Calculated properties

Within r2SCAN with HSE06 band edges, a magnesium dopant on a thulium site in TmAcWO6 in P312 (growth conditions most conducive to defect formation) is found to have a formation energy with the Fermi level at midgap of 0.28 eV. Within r2SCAN, BaTaNiS3 in P21/m is found to have a centroid of the occupied S 3p PDOS (E_VBM = 0) of -4.78 eV. Within r2SCAN, Au-197 Mossbauer data on YbAu in Pnma is found to have a quadrupole splitting (QS) at the Au site of 1.51 mm/s, a Vzz(Au) of 13.8 ×10²¹ V/m² and an EFG asymmetry (Au) of 0.41. Mn(CO3)(O2) in P1 was studied in HSE06, where its computed E_gap equals 2.15 eV. MgRhF6 in R-3 was studied in GW (G0W0@r2SCAN), where its computed Eg^dir equals 1.88 eV, its energy separation between the spin-up and spin-down conduction band minima equals 2.40 eV, its QP renormalization factor Z_VBM equals 0.53 and its quasiparticle renormalization factor Z at the CBM equals 0.51. Li3BiMnO6 in C2 was studied in r2SCAN + SOC, where its local orbital moment on Mn with [0.30 0.02 1] as the spin quantisation axis equals -0.016 μB and its local orbital moment on Mn with [0.27 1 −0.09] as the spin quantisation axis equals -0.015 μB. Within HSE06, Ge on As's site in Na8GeAs4 in Fd-3m is found to have a (0/+) level relative to the valence band maximum of 0.32 eV and a (0/+) level's depth below the conduction band minimum of 0.39 eV. Within r2SCAN + SOC, ScCoPtGa in F-43m is found to have a Co orbital magnetic moment (spin quantization axis along c) of 0.039 μB and an orbital magnetic moment of cobalt with spins along the a axis of 0.048 μB. Within HSE06, a hydrogen interstitial in amorphous O-Nb (28.6 at.% Nb, balance O) (remark: this method failed its lab check; a learned potential made the glass; the carrier often lies away from the defect) is found to have a σ of ε(0/-1) − E_VBM over sites of 0.36 eV and a σ of ε(+1/-1) − E_VBM over sites of 0.20 eV. V6PtAl5 in Immm was studied in r2SCAN, where its distance to the convex hull equals 21 meV/atom. CrMnB in C2/m was studied in r2SCAN + SOC, where its magnetocrystalline anisotropy K equals 0.32 MJ/m³ and its MCA energy equals 0.028 meV per magnetic atom. Within r2SCAN+rVV10 shifted to the HSE06 gap, Rb2NaEuCl6 in Fm-3m is found to have a direct absorption edge (α = 10 μm⁻¹) of 2.94 eV.